{"formula": "L12 TiZn3", "sg": "Pm-3m", "xc": "MACE-MPA-0 (machine-learned potential)", "ΔH_f [eV atom⁻¹]": -0.20}